Simulation summary

According to r2SCAN (VASP), In substituting for Si at an extrinsic stacking fault (ESF) on (111) in silicon (Si) (Fd-3m) (net charge -1, measured from its energy on the bulk site) (remark: not checked against measurements) has a site energy at 1.2 Å from the fault center (cubic stacking) of -0.031 eV, an E_site at d = 2.0 Å from the fault center (hexagonal layer) of -0.069 eV, an E_site at d = 4.3 Å from the fault center (hexagonal layer) of -0.073 eV, a site energy at 5.1 Å from the fault center (cubic stacking) of -0.033 eV and a site energy at 13.8 Å from the fault center (cubic stacking) of -0.001 eV.
According to HSE06 hybrid DFT, a nickel interstitial defect (Ni_i) in 4H-silicon carbide (P63mc) (net magnetization 1 μB (q = +1), 0 μB (q = 0)) has an E(0/+1) - E_VBM of 0.70 eV and an E_CBM - E(0/+1) of 2.44 eV.
At the r2SCAN+rVV10 level, the (100) surface of polar orthorhombic (Pca21) ZrO2 (polar axis c, with water at a chemical potential of -1.5 eV from a free molecule's energy at 0 K, lowest termination found) (remark: not checked against measurements) shows a water coverage of 3.9 H2O per nm².
At the ωB97X-D3(BJ) level, gaseous GeCp2⁺ (doublet, in loosely held pieces, cation of: bis(cyclopentadienyl)germanium) shows a zero-point vibrational energy (ZPVE) of 4.516 eV.